H2O2-mediated Nb–O bond scission in the Nb2O5 model cluster NbO(OH)2-ONbO(OH)2 in water without cleavage of the etchant's O–O bond (3 further explicit waters, etchant at 1 mol/L, a path on which the metal first binds the new group) was studied in r2SCAN-D4/SMD//B3LYP-D4 (remark: this method missed its lab check; the metal has fewer neighbors than in many solids, so may react far more easily than its film; the metal may hold too few waters; ωB97M-V's barriers on metals are below measured ones; forms with a further bridge, which can be much lower, were left out), where its Δ‡G at 25 °C (greatest increase from the reactants or any preceding local minimum) equals 10.5 kJ mol⁻¹ and its log10 of the Eyring rate constant per bond (s⁻¹) at 25 °C and 1 M etchant equals 10.9.